formula & case & method & remark & result \\
\hline
reaction cyclo[CCCHCHCHCH]* → CHCHCHCHCC* on Si-terminated tetragonal WSi2(112) & - & harmonic transition-state theory on optB88-vdW//rev-vdW-DF2 & the same calculation in rev-vdW-DF2 missed its lab check on barriers; the surface itself rearranges & log10 of the forward rate constant in s⁻¹ (200 °C) -4.3; log10 of the forward rate constant in s⁻¹ (300 °C) -1.3; log10 of the forward rate constant in s⁻¹ (400 °C) 0.8; log10 of the backward rate constant in s⁻¹ (300 °C) 3.8 \\
reaction Rh(acac)(CO)2* → Rh(CO)2* + acac* on Rh(111) precovered with 23.5 B per nm² & 1.57 nm² cell, acac: acetylacetonate & harmonic transition-state theory on rev-vdW-DF2 & this method missed its lab check on clean surfaces' barriers; the surface itself rearranges; the layer has a lower arrangement that the search missed; the saddle has no imaginary mode on a rigid slab; the search may have missed a lower arrangement of the layer; may be too fast, as any rise to the separated fragments isn't counted & log10 of the forward rate constant in s⁻¹ (200 °C) -9.6; log10 of the forward rate constant in s⁻¹ (300 °C) -5.7; log10 of the forward rate constant in s⁻¹ (400 °C) -2.9 \\